Calculated properties

## Tb4ZnSe3 (space group I4/mmm)
r2SCAN results
elongation of the equilibrium shape: 1.02
flatness of the equilibrium shape: 1
mean surface energy of the equilibrium shape: 0.71 J/m²
formation energy of a 5 nm particle: -1.503 eV per atom
share of the equilibrium shape on {001}: 32.9 %

## YNiSi(101) surface (space group Pnma, no. 62), no spin
r2SCAN results
work function: 2.79 eV

## La₃AlSn₃ (space group Cmcm, no. 63)
r2SCAN results
surface energy of the lowest termination of the easiest face: 0.66 J/m²

## MnFePd5Cd (space group P4/mmm)
r2SCAN results
volume: 15.1 Å³ per atom

## Ti₃Cu₂ (space group I4/mmm, no. 139)
r2SCAN results
bulk modulus: 134 GPa

## PrLuSe3 (space group Cmcm)
HSE06 with spin-orbit coupling where it matters, averaged at 300 K, over all directions results
remark: without spin-orbit coupling
mean hole mass in HSE06: 0.56 mₑ

## Na₂MnO₂(100) surface (space group C2/c, no. 15)
r2SCAN results
adsorption energy of whole CH4 in r2SCAN: -0.09 eV

## Th2ScGa2 (space group P4/mbm), (301) surface
r2SCAN results
surface energy: 1.44 J/m²